DFT results

| Formula | Space group | System | experiment | Theory | Result |
|---|---|---|---|---|---|
| AlSr$_2$NbO$_6$ | No. 123 | P4/mmm ordered phase, 67% dissimilar pairs | - | SevenNet-l3i5 (machine-learned potential) | volume 12.4 Å³/atom |
| AuNi$_2$Sn$_3$ | No. 194 | - | - | DFT (r2SCAN) | volume 18.7 Å³/atom |
| Ti$_2$O$_3$ (dititanium trioxide) | No. 206 | - | - | DFT (PBEsol) | magnetic moment per atom 0.34 Bohr magnetons per atom |
| CdO (cadmium monoxide) | No. 225 | -0.8% biaxial strain parallel to (001) | unstrained CdO (Fm-3m): optical gap = 2.3 eV (direct) | optB88-vdW | theoretical bandgap energy 0.00 eV |
| Ga$_6$S$_2$OSe$_6$ | No. 44 | - | - | hybrid DFT (HSE06) | ρ 4.462 g/cm³; average nearest-neighbor distance ⟨d$_{NN}$⟩ 2.214 angstrom; lattice parameter along the a axis 11.24 angstrom; length of lattice vector b 11.52 angstrom; c-axis length 5.587 angstrom; average Ga-site bond length (first coordination sphere) 2.318 angstrom |
| ZnPb$_4$S$_4$Se | No. 160 | - | - | PET-OMAD-S (machine-learned potential) | volume 24.0 Å³/atom |
| CsNaMgPb | No. 40 | uniaxially strained by +1.5% along [001], zero transverse strain | - | DFT (r2SCAN) | average nearest-neighbor distance ⟨d$_{NN}$⟩ 3.256 angstrom; d$_{min}$(Pb–first shell) 2.833 angstrom; maximum distance from Pb to its first-shell neighbors 2.833 angstrom |
| Be$_4$CdTe$_5$ | No. 156 | - | - | DD-PBE0 | theoretical minimum direct energy gap 1.948 eV |